{"formula": "rhombohedral LaSc₂BiO₆", "sg": "R3", "xc": "DFT (PBE)", "orientationally averaged effective hole mass (harmonic average) [mₑ]": 7.170}
{"formula": "Zn4SSe2Te", "sg": "Pmm2", "xc": "GLLB-SC", "orientationally averaged effective hole mass (harmonic average) [mₑ]": 0.296}
{"formula": "trigonal GaBiO₄", "sg": "P3₁21", "xc": "DFT (PBE)", "remark": "doubtful", "orientationally averaged effective hole mass (harmonic average) [mₑ]": 5.091}
{"formula": "monoclinic Sc₃InN₄", "sg": "C2/m", "xc": "DFT (PBEsol)", "orientationally averaged effective hole mass (harmonic average) [mₑ]": 0.420}
{"formula": "monoclinic Sc₄HfGeSi₂O₁₄", "sg": "Cm", "case": "lattice fixed to that of In₄HfGeSi₂O₁₄", "xc": "rSCAN", "remark": "doubtful", "orientationally averaged effective hole mass (harmonic average) [mₑ]": 4.559}
{"formula": "monoclinic Hf₃SiO₈", "sg": "C2/m", "xc": "DFT (PBE)", "orientationally averaged effective hole mass (harmonic average) [mₑ]": 2.375}
{"formula": "orthorhombic GaB₂As₃", "sg": "Imm2", "case": "+0.5% biaxial strain parallel to (001)", "xc": "revPBE", "orientationally averaged effective hole mass (harmonic average) [mₑ]": 0.202, "energy difference ΔE with respect to the unstrained lattice [meV per atom]": 0.528, "⟨σ∥⟩ (tension positive) [GPa]": 0.962}
{"formula": "orthorhombic calcium carbonate (CaCO₃)", "sg": "Pnma", "case": "+2.4% biaxial strain parallel to (001)", "xc": "DFT (PBE)", "remark": "doubtful", "orientationally averaged effective hole mass (harmonic average) [mₑ]": 2.951}
{"formula": "orthorhombic WMo₃Te₈", "sg": "Imm2", "xc": "rVV10", "orientationally averaged effective hole mass (harmonic average) [mₑ]": 1.440, "polycrystalline shear modulus in the Voigt-Reuss-Hill approximation [GPa]": 26.98, "Young's modulus E in the Hill approximation [GPa]": 66.10, "Poisson's ratio (Hill)": 0.225}
{"formula": "orthorhombic Pb₂ZrSnO₆", "sg": "Pmm2", "case": "+1.5% uniaxial deformation along [100], cell otherwise fixed", "xc": "DFT (PBE)", "remark": "doubtful", "orientationally averaged effective hole mass (harmonic average) [mₑ]": 1.742}
{"formula": "h-boron nitride", "case": "[11̄00]–[112̄0] shear strain: +1.8%", "xc": "GFN1-xTB (tight binding)", "remark": "doubtful", "orientationally averaged effective hole mass (harmonic average) [mₑ]": 1.251}
{"formula": "anatase hafnia", "sg": "I4₁/amd", "case": "under biaxial strain of +1% in the (001) plane, other dimensions fixed", "xc": "DFT-LDA", "remark": "doubtful", "orientationally averaged effective hole mass (harmonic average) [mₑ]": 1.063}
{"formula": "trigonal YAl₄BN₆", "sg": "P3m1", "xc": "DFT (PBE)", "orientationally averaged effective hole mass (harmonic average) [mₑ]": 0.736}
{"formula": "orthorhombic TiSO₅", "sg": "Pnma", "case": "[100]–[001] shear strain: +1.5%", "xc": "DFT (PBE)", "remark": "doubtful", "orientationally averaged effective hole mass (harmonic average) [mₑ]": 1.640}
{"formula": "monoclinic YSc₆InN₈", "sg": "C2/m", "xc": "DFT (r2SCAN)", "orientationally averaged effective hole mass (harmonic average) [mₑ]": 0.399}
{"formula": "rhombohedral ScGaO₃", "sg": "R32", "case": "lattice fixed to that of InGaO₃", "xc": "DFT-LDA", "remark": "doubtful", "orientationally averaged effective hole mass (harmonic average) [mₑ]": 1.274}
{"formula": "orthorhombic Ba₂ZnS₃", "sg": "Pnma", "case": "-1% biaxial strain parallel to (001)", "xc": "WC", "orientationally averaged effective hole mass (harmonic average) [mₑ]": 0.664, "energy difference ΔE with respect to the unstrained lattice [meV per atom]": 1.429, "⟨σ∥⟩ (tension positive) [GPa]": -0.929}
{"formula": "trigonal MgZnSSe", "sg": "P3m1", "case": "P = 6 GPa", "xc": "DFT (PBEsol)", "orientationally averaged effective hole mass (harmonic average) [mₑ]": 0.400}
{"formula": "monoclinic GeSi₇", "sg": "Cm", "xc": "DFT (PBEsol)", "orientationally averaged effective hole mass (harmonic average) [mₑ]": 0.203}
{"formula": "orthorhombic B₃Sb₂As", "sg": "Imm2", "xc": "PBEsol+D3(BJ)", "orientationally averaged effective hole mass (harmonic average) [mₑ]": 0.216}
{"formula": "trigonal TiSnS₄", "sg": "P3̄m1", "xc": "PBE+D3(BJ)", "remark": "doubtful: the gap is so narrow that the bands may be inverted", "orientationally averaged effective hole mass (harmonic average) [mₑ]": 0.643}
{"formula": "triclinic YTaBr₂Cl₆", "sg": "P1", "case": "+0.5% [001] uniaxial strain", "xc": "PBE+D3(BJ)", "remark": "doubtful", "orientationally averaged effective hole mass (harmonic average) [mₑ]": 2.419}
{"formula": "Cd5S4Se", "sg": "R3m", "case": "at 6 GPa", "xc": "mBJ", "orientationally averaged effective hole mass (harmonic average) [mₑ]": 0.580}
{"formula": "Na2TaNbO6", "sg": "R3", "case": "+2% biaxial strain in the (0001) plane, other dimensions held", "xc": "DFT (PBE)", "remark": "doubtful", "orientationally averaged effective hole mass (harmonic average) [mₑ]": 2.516}